Relaxed structures from a DFT study of Co(CO)4 adsorbed on Si-terminated CoSi2(111) precovered with 8.1 Cl per nm²

They can include metastable forms and reference structures, such as a clean host or a free molecule. Learned potentials proposed many of the starting structures, and made any amorphous part.

A slab (C4Cl9Co37O4Si72, net moment 0.9 μB), relaxed in rev-vdW-DF2 with the first 54 atoms held:
126
Lattice="11.3475 0 0 -5.6737 9.8272 0 0 0 32.5" pbc="T T F"
Si 0 2.184 6
Si 3.783 2.184 6
Si 7.565 2.184 6
Si -1.891 5.46 6
Si 1.891 5.46 6
Si 5.674 5.46 6
Si -3.782 8.735 6
Si 0 8.735 6
Si 3.783 8.735 6
Co 1.891 1.092 6.772
Co 5.674 1.092 6.772
Co 9.456 1.092 6.772
Co 0 4.368 6.772
Co 3.783 4.368 6.772
Co 7.565 4.368 6.772
Co -1.891 7.643 6.772
Co 1.891 7.643 6.772
Co 5.674 7.643 6.772
Si 0 0 7.544
Si 3.783 0 7.544
Si 7.565 0 7.544
Si -1.891 3.276 7.544
Si 1.891 3.276 7.544
Si 5.674 3.276 7.544
Si -3.783 6.552 7.544
Si 0 6.552 7.544
Si 3.783 6.552 7.544
Si 1.891 1.092 9.088
Si 5.674 1.092 9.088
Si 9.456 1.092 9.088
Si 0 4.368 9.088
Si 3.783 4.368 9.088
Si 7.565 4.368 9.088
Si -1.891 7.643 9.088
Si 1.891 7.643 9.088
Si 5.674 7.643 9.088
Co 0 0 9.861
Co 3.783 0 9.861
Co 7.565 0 9.861
Co -1.891 3.276 9.861
Co 1.891 3.276 9.861
Co 5.674 3.276 9.861
Co -3.783 6.552 9.861
Co 0 6.552 9.861
Co 3.783 6.552 9.861
Si 0 2.184 10.633
Si 3.783 2.184 10.633
Si 7.565 2.184 10.633
Si -1.891 5.46 10.633
Si 1.891 5.46 10.633
Si 5.674 5.46 10.633
Si -3.782 8.735 10.633
Si 0 8.735 10.633
Si 3.783 8.735 10.633
Si -1.868 3.262 12.14
Si 1.914 3.262 12.14
Si 5.697 3.262 12.14
Si -3.76 6.537 12.14
Si 0.023 6.538 12.14
Si 3.806 6.538 12.14
Si -5.651 9.813 12.14
Si -1.868 9.814 12.14
Si 1.915 9.814 12.14
Co 0.026 2.168 13.017
Co 3.809 2.169 13.016
Co 7.591 2.169 13.018
Co -1.866 5.444 13.017
Co 1.917 5.444 13.017
Co 5.7 5.444 13.017
Co -3.756 8.72 13.016
Co 0.026 8.72 13.017
Co 3.809 8.72 13.017
Si 1.9 1.087 13.54
Si 5.683 1.087 13.541
Si 9.465 1.087 13.542
Si 0.008 4.362 13.54
Si 3.791 4.363 13.541
Si 7.573 4.362 13.542
Si -1.882 7.638 13.539
Si 1.9 7.639 13.541
Si 5.682 7.638 13.54
Si -0.716 2.596 15.294
Si 3.068 2.597 15.293
Si 6.85 2.595 15.295
Si -2.608 5.872 15.294
Si 1.175 5.873 15.294
Si 4.958 5.873 15.294
Si -4.498 9.148 15.293
Si -0.715 9.148 15.293
Si 3.067 9.149 15.296
Co 1.157 1.516 15.617
Co 4.939 1.516 15.618
Co 8.722 1.516 15.621
Co -0.736 4.791 15.616
Co 3.047 4.792 15.619
Co 6.828 4.79 15.621
Co -2.626 8.067 15.614
Co 1.157 8.068 15.619
Co 4.939 8.068 15.618
Si 3.034 0.431 16.628
Si 6.815 0.432 16.635
Si 10.6 0.433 16.636
Si 1.141 3.708 16.625
Si 4.922 3.707 16.633
Si 8.707 3.709 16.636
Si -0.751 6.984 16.632
Si 3.033 6.983 16.632
Si 6.816 6.985 16.631
Cl 3.095 0.388 18.688
Cl 6.874 0.396 18.698
Cl 10.668 0.4 18.698
Cl 1.193 3.68 18.691
Cl 4.97 3.662 18.702
Cl 8.764 3.678 18.699
Cl -0.689 6.949 18.692
Cl 3.094 6.953 18.698
Cl 6.878 6.951 18.69
O 5.454 6.013 21.533
O 2.045 1.663 21.57
O 0.856 6.113 21.604
C 2.464 2.709 21.795
C 1.749 5.41 21.78
C 4.539 5.358 21.77
Co 3.126 4.332 22.202
C 3.643 3.942 23.858
O 3.938 3.718 24.948

A slab (C4Cl9Co37O4Si72, net moment 1 μB), relaxed in rev-vdW-DF2 with the first 54 atoms held:
126
Lattice="11.3475 0 0 -5.6737 9.8272 0 0 0 32.5" pbc="T T F"
Si 0 2.184 6
Si 3.783 2.184 6
Si 7.565 2.184 6
Si -1.891 5.46 6
Si 1.891 5.46 6
Si 5.674 5.46 6
Si -3.782 8.735 6
Si 0 8.735 6
Si 3.783 8.735 6
Co 1.891 1.092 6.772
Co 5.674 1.092 6.772
Co 9.456 1.092 6.772
Co 0 4.368 6.772
Co 3.783 4.368 6.772
Co 7.565 4.368 6.772
Co -1.891 7.643 6.772
Co 1.891 7.643 6.772
Co 5.674 7.643 6.772
Si 0 0 7.544
Si 3.783 0 7.544
Si 7.565 0 7.544
Si -1.891 3.276 7.544
Si 1.891 3.276 7.544
Si 5.674 3.276 7.544
Si -3.783 6.552 7.544
Si 0 6.552 7.544
Si 3.783 6.552 7.544
Si 1.891 1.092 9.088
Si 5.674 1.092 9.088
Si 9.456 1.092 9.088
Si 0 4.368 9.088
Si 3.783 4.368 9.088
Si 7.565 4.368 9.088
Si -1.891 7.643 9.088
Si 1.891 7.643 9.088
Si 5.674 7.643 9.088
Co 0 0 9.861
Co 3.783 0 9.861
Co 7.565 0 9.861
Co -1.891 3.276 9.861
Co 1.891 3.276 9.861
Co 5.674 3.276 9.861
Co -3.783 6.552 9.861
Co 0 6.552 9.861
Co 3.783 6.552 9.861
Si 0 2.184 10.633
Si 3.783 2.184 10.633
Si 7.565 2.184 10.633
Si -1.891 5.46 10.633
Si 1.891 5.46 10.633
Si 5.674 5.46 10.633
Si -3.782 8.735 10.633
Si 0 8.735 10.633
Si 3.783 8.735 10.633
Si -1.868 3.263 12.14
Si 1.915 3.262 12.14
Si 5.697 3.263 12.14
Si -3.759 6.538 12.14
Si 0.023 6.538 12.14
Si 3.806 6.538 12.14
Si -5.65 9.813 12.14
Si -1.868 9.814 12.14
Si 1.914 9.814 12.14
Co 0.026 2.168 13.016
Co 3.808 2.169 13.017
Co 7.591 2.169 13.017
Co -1.865 5.444 13.017
Co 1.918 5.445 13.016
Co 5.7 5.445 13.017
Co -3.756 8.72 13.017
Co 0.026 8.72 13.017
Co 3.809 8.72 13.016
Si 1.9 1.087 13.541
Si 5.682 1.087 13.541
Si 9.465 1.087 13.54
Si 0.009 4.363 13.539
Si 3.792 4.363 13.541
Si 7.574 4.363 13.541
Si -1.883 7.638 13.541
Si 1.9 7.639 13.54
Si 5.682 7.638 13.542
Si -0.716 2.596 15.292
Si 3.068 2.596 15.293
Si 6.85 2.597 15.295
Si -2.606 5.873 15.296
Si 1.177 5.874 15.292
Si 4.96 5.873 15.296
Si -4.497 9.147 15.296
Si -0.715 9.148 15.295
Si 3.068 9.148 15.294
Co 1.157 1.516 15.619
Co 4.939 1.516 15.618
Co 8.721 1.516 15.617
Co -0.734 4.792 15.617
Co 3.048 4.792 15.619
Co 6.831 4.792 15.619
Co -2.625 8.067 15.619
Co 1.157 8.068 15.617
Co 4.939 8.068 15.619
Si 3.034 0.433 16.634
Si 6.816 0.433 16.634
Si 10.597 0.433 16.633
Si 1.143 3.708 16.621
Si 4.925 3.708 16.634
Si 8.708 3.707 16.633
Si -0.748 6.984 16.633
Si 3.032 6.985 16.633
Si 6.815 6.984 16.639
Cl 3.093 0.396 18.694
Cl 6.876 0.398 18.695
Cl 10.659 0.398 18.694
Cl 1.209 3.67 18.697
Cl 4.986 3.675 18.694
Cl 8.77 3.675 18.694
Cl -0.688 6.948 18.693
Cl 3.094 6.95 18.694
Cl 6.876 6.949 18.698
O 1.194 0.76 21.599
O -1.347 5.169 21.601
O 3.744 5.167 21.596
C 1.196 1.906 21.693
C -0.355 4.596 21.693
C 2.751 4.594 21.69
Co 1.198 3.699 21.939
C 1.2 3.702 23.717
O 1.202 3.704 24.867

A slab (C4Cl9Co37O4Si72), relaxed in rev-vdW-DF2 with the first 54 atoms held:
126
Lattice="11.3475 0 0 -5.6737 9.8272 0 0 0 32.5" pbc="T T F"
Si 0 2.184 6
Si 3.783 2.184 6
Si 7.565 2.184 6
Si -1.891 5.46 6
Si 1.891 5.46 6
Si 5.674 5.46 6
Si -3.782 8.735 6
Si 0 8.735 6
Si 3.783 8.735 6
Co 1.891 1.092 6.772
Co 5.674 1.092 6.772
Co 9.456 1.092 6.772
Co 0 4.368 6.772
Co 3.783 4.368 6.772
Co 7.565 4.368 6.772
Co -1.891 7.643 6.772
Co 1.891 7.643 6.772
Co 5.674 7.643 6.772
Si 0 0 7.544
Si 3.783 0 7.544
Si 7.565 0 7.544
Si -1.891 3.276 7.544
Si 1.891 3.276 7.544
Si 5.674 3.276 7.544
Si -3.783 6.552 7.544
Si 0 6.552 7.544
Si 3.783 6.552 7.544
Si 1.891 1.092 9.088
Si 5.674 1.092 9.088
Si 9.456 1.092 9.088
Si 0 4.368 9.088
Si 3.783 4.368 9.088
Si 7.565 4.368 9.088
Si -1.891 7.643 9.088
Si 1.891 7.643 9.088
Si 5.674 7.643 9.088
Co 0 0 9.861
Co 3.783 0 9.861
Co 7.565 0 9.861
Co -1.891 3.276 9.861
Co 1.891 3.276 9.861
Co 5.674 3.276 9.861
Co -3.783 6.552 9.861
Co 0 6.552 9.861
Co 3.783 6.552 9.861
Si 0 2.184 10.633
Si 3.783 2.184 10.633
Si 7.565 2.184 10.633
Si -1.891 5.46 10.633
Si 1.891 5.46 10.633
Si 5.674 5.46 10.633
Si -3.782 8.735 10.633
Si 0 8.735 10.633
Si 3.783 8.735 10.633
Si 3.788 0.015 12.172
Si 7.579 0 12.174
Si 9.438 3.243 12.17
Si 1.923 3.256 12.174
Si 5.689 3.274 12.184
Si 3.8 6.539 12.172
Si -3.786 6.563 12.163
Si 0.015 6.574 12.159
Si 5.662 9.819 12.171
Co -1.897 5.45 12.911
Co 1.909 5.459 12.94
Co 0.008 2.161 12.956
Co 3.825 2.17 13.022
Co 7.547 2.158 13.026
Co 5.699 5.462 12.956
Co 3.775 8.71 12.954
Co -3.796 8.762 12.957
Co 0.015 8.775 12.985
Si -0.002 4.363 13.556
Si -1.89 7.641 13.58
Si 1.906 1.123 13.739
Si 9.467 1.078 13.703
Si 3.792 4.371 13.697
Si 7.581 4.351 13.716
Si 1.865 7.636 13.716
Si 5.67 7.645 13.726
Si 5.682 1.093 13.828
Si -1.919 5.494 15.197
Si 1.886 5.458 15.22
Si 5.75 5.482 15.209
Si 3.72 8.691 15.204
Si -3.819 8.825 15.221
Si -0.005 2.203 15.252
Si 3.813 2.168 15.334
Si 7.602 2.165 15.325
Si -0.065 8.758 15.285
Co -0.03 4.411 15.781
Co -1.978 7.702 15.824
Co 9.482 1.034 16.01
Co 3.807 4.422 15.982
Co 1.928 1.173 16.088
Co 7.615 4.336 16.064
Co 1.77 7.628 16.058
Co 5.646 7.648 16.109
Si 0.015 0.007 16.523
Co 5.715 1.113 16.467
Si 3.751 6.564 16.514
Si 5.701 3.331 16.56
Si -3.737 6.636 16.585
Si 1.897 9.764 16.622
Si -1.78 3.257 16.699
Si 1.833 3.407 16.67
Si -0.189 6.545 16.668
Si -1.906 9.772 16.757
Cl 4.68 4.219 18.228
Cl 7.736 5.286 18.226
Cl 2.554 6.952 18.223
Cl 8.916 0.249 18.265
Cl 1.01 0.718 18.267
C 6.13 1.569 18.282
Cl 5.64 7.589 18.397
Cl 1.687 3.734 18.728
Cl -0.448 6.363 18.74
Co 4.763 0.307 18.835
Cl -1.471 3.163 18.761
O 6.882 2.248 18.902
C -2.124 8.914 19.262
O -2.874 8.185 19.745
C 0.361 9.317 19.802
C 4.047 1.558 19.906
O 1.091 8.845 20.555
O 3.667 2.203 20.779

A slab (C4Cl9Co37O4Si72, net moment 1 μB), relaxed in rev-vdW-DF2 with the first 54 atoms held:
126
Lattice="11.3475 0 0 -5.6737 9.8272 0 0 0 32.5" pbc="T T F"
Si 0 2.184 6
Si 3.783 2.184 6
Si 7.565 2.184 6
Si -1.891 5.46 6
Si 1.891 5.46 6
Si 5.674 5.46 6
Si -3.782 8.735 6
Si 0 8.735 6
Si 3.783 8.735 6
Co 1.891 1.092 6.772
Co 5.674 1.092 6.772
Co 9.456 1.092 6.772
Co 0 4.368 6.772
Co 3.783 4.368 6.772
Co 7.565 4.368 6.772
Co -1.891 7.643 6.772
Co 1.891 7.643 6.772
Co 5.674 7.643 6.772
Si 0 0 7.544
Si 3.783 0 7.544
Si 7.565 0 7.544
Si -1.891 3.276 7.544
Si 1.891 3.276 7.544
Si 5.674 3.276 7.544
Si -3.783 6.552 7.544
Si 0 6.552 7.544
Si 3.783 6.552 7.544
Si 1.891 1.092 9.088
Si 5.674 1.092 9.088
Si 9.456 1.092 9.088
Si 0 4.368 9.088
Si 3.783 4.368 9.088
Si 7.565 4.368 9.088
Si -1.891 7.643 9.088
Si 1.891 7.643 9.088
Si 5.674 7.643 9.088
Co 0 0 9.861
Co 3.783 0 9.861
Co 7.565 0 9.861
Co -1.891 3.276 9.861
Co 1.891 3.276 9.861
Co 5.674 3.276 9.861
Co -3.783 6.552 9.861
Co 0 6.552 9.861
Co 3.783 6.552 9.861
Si 0 2.184 10.633
Si 3.783 2.184 10.633
Si 7.565 2.184 10.633
Si -1.891 5.46 10.633
Si 1.891 5.46 10.633
Si 5.674 5.46 10.633
Si -3.782 8.735 10.633
Si 0 8.735 10.633
Si 3.783 8.735 10.633
Si -1.868 3.263 12.14
Si 1.915 3.262 12.14
Si 5.697 3.262 12.14
Si -3.759 6.538 12.141
Si 0.023 6.537 12.14
Si 3.806 6.538 12.14
Si -5.65 9.814 12.14
Si -1.868 9.813 12.14
Si 1.914 9.814 12.14
Co 0.027 2.169 13.017
Co 3.809 2.168 13.017
Co 7.591 2.169 13.017
Co -1.865 5.444 13.018
Co 1.918 5.444 13.017
Co 5.7 5.444 13.017
Co -3.756 8.72 13.017
Co 0.026 8.72 13.017
Co 3.809 8.72 13.015
Si 1.9 1.087 13.54
Si 5.683 1.087 13.541
Si 9.465 1.087 13.539
Si 0.009 4.363 13.542
Si 3.792 4.362 13.54
Si 7.574 4.363 13.543
Si -1.883 7.638 13.543
Si 1.9 7.638 13.539
Si 5.683 7.638 13.539
Si -0.714 2.596 15.295
Si 3.068 2.596 15.294
Si 6.85 2.597 15.295
Si -2.606 5.872 15.298
Si 1.177 5.872 15.295
Si 4.959 5.872 15.295
Si -4.497 9.148 15.295
Si -0.715 9.148 15.295
Si 3.068 9.148 15.292
Co 1.158 1.516 15.618
Co 4.939 1.516 15.618
Co 8.722 1.517 15.615
Co -0.734 4.791 15.621
Co 3.049 4.791 15.618
Co 6.831 4.792 15.621
Co -2.625 8.067 15.621
Co 1.157 8.067 15.615
Co 4.94 8.067 15.615
Si 3.034 0.433 16.632
Si 6.818 0.431 16.63
Si 10.597 0.432 16.631
Si 1.144 3.707 16.633
Si 4.924 3.707 16.632
Si 8.707 3.707 16.636
Si -0.748 6.985 16.636
Si 3.034 6.985 16.631
Si 6.815 6.985 16.636
Cl 3.097 0.399 18.699
Cl 6.884 0.393 18.686
Cl 10.656 0.395 18.688
Cl 1.204 3.673 18.7
Cl 4.986 3.669 18.699
Cl 8.768 3.667 18.697
Cl -0.683 6.952 18.697
Cl 3.094 6.953 18.688
Cl 6.871 6.952 18.697
O 0.6 1.087 21.631
O 3.173 5.492 21.632
O 5.691 1.068 21.655
C 4.7 1.647 21.72
C 1.595 1.659 21.705
C 3.163 4.345 21.706
Co 3.15 2.552 21.95
C 3.141 2.557 23.728
O 3.136 2.559 24.878

A slab (C4Cl9Co37O4Si72), relaxed in rev-vdW-DF2 with the first 54 atoms held:
126
Lattice="11.3475 0 0 -5.6737 9.8272 0 0 0 32.5" pbc="T T F"
Si 0 2.184 6
Si 3.783 2.184 6
Si 7.565 2.184 6
Si -1.891 5.46 6
Si 1.891 5.46 6
Si 5.674 5.46 6
Si -3.782 8.735 6
Si 0 8.735 6
Si 3.783 8.735 6
Co 1.891 1.092 6.772
Co 5.674 1.092 6.772
Co 9.456 1.092 6.772
Co 0 4.368 6.772
Co 3.783 4.368 6.772
Co 7.565 4.368 6.772
Co -1.891 7.643 6.772
Co 1.891 7.643 6.772
Co 5.674 7.643 6.772
Si 0 0 7.544
Si 3.783 0 7.544
Si 7.565 0 7.544
Si -1.891 3.276 7.544
Si 1.891 3.276 7.544
Si 5.674 3.276 7.544
Si -3.783 6.552 7.544
Si 0 6.552 7.544
Si 3.783 6.552 7.544
Si 1.891 1.092 9.088
Si 5.674 1.092 9.088
Si 9.456 1.092 9.088
Si 0 4.368 9.088
Si 3.783 4.368 9.088
Si 7.565 4.368 9.088
Si -1.891 7.643 9.088
Si 1.891 7.643 9.088
Si 5.674 7.643 9.088
Co 0 0 9.861
Co 3.783 0 9.861
Co 7.565 0 9.861
Co -1.891 3.276 9.861
Co 1.891 3.276 9.861
Co 5.674 3.276 9.861
Co -3.783 6.552 9.861
Co 0 6.552 9.861
Co 3.783 6.552 9.861
Si 0 2.184 10.633
Si 3.783 2.184 10.633
Si 7.565 2.184 10.633
Si -1.891 5.46 10.633
Si 1.891 5.46 10.633
Si 5.674 5.46 10.633
Si -3.782 8.735 10.633
Si 0 8.735 10.633
Si 3.783 8.735 10.633
Si 5.645 3.238 12.158
Si -1.873 3.283 12.158
Si 1.903 3.276 12.172
Si 3.78 6.548 12.162
Si -3.775 6.563 12.162
Si 0.009 6.555 12.183
Si -5.635 9.799 12.177
Si -1.882 9.817 12.188
Si 1.872 9.783 12.174
Co 0.017 2.175 12.949
Co 7.552 2.151 12.926
Co 5.651 5.447 12.897
Co 3.79 8.707 12.949
Co 3.76 2.166 12.965
Co -1.897 5.482 13.028
Co 1.919 5.469 12.962
Co -3.744 8.71 13.034
Co -0.023 8.723 13.044
Si 7.528 4.346 13.499
Si 9.459 1.077 13.552
Si 0.023 4.364 13.643
Si 5.667 1.099 13.745
Si 3.806 4.351 13.729
Si 5.675 7.621 13.688
Si 1.887 7.655 13.743
Si 1.885 1.073 13.753
Si -1.878 7.654 13.835
Si 3.731 2.21 15.23
Si 7.582 2.18 15.247
Si 5.776 5.381 15.154
Si 1.983 5.49 15.229
Si 3.82 8.731 15.236
Si 0.047 2.228 15.253
Si -1.681 5.545 15.32
Si -3.783 8.709 15.337
Si 0.008 8.752 15.372
Co 7.781 4.394 15.707
Co 9.503 1.109 15.772
Co 0.163 4.413 15.919
Co 5.699 7.556 15.981
Co 1.853 1.061 16.092
Co 5.665 1.222 16.054
Co 3.954 4.335 16.105
Co 1.892 7.698 16.079
Si 3.817 6.539 16.477
Co -1.896 7.668 16.495
Si 3.777 0.059 16.578
Si -1.773 3.284 16.629
Si 7.61 6.41 16.576
Si 7.628 0.121 16.683
Si 6.012 3.424 16.749
Si 5.567 9.765 16.687
Si 1.904 3.363 16.778
Si 0.062 6.511 16.825
Cl 4.728 0.948 18.25
Cl 6.242 6.691 18.216
Cl 1.585 1.816 18.276
Cl 3.377 4.19 18.301
Cl 2.826 7.221 18.252
C -2.375 8.102 18.291
Cl 7.722 0.379 18.746
Cl -1.641 3.101 18.701
Cl 5.162 9.591 18.73
Cl 6.419 3.52 18.8
Co -0.993 6.858 18.879
O -3.152 8.757 18.902
C 0.175 5.617 19.357
O 0.872 4.864 19.882
C -2.278 6.063 19.853
C -0.307 8.13 19.948
O -3.004 5.609 20.619
O 0.04 8.786 20.825
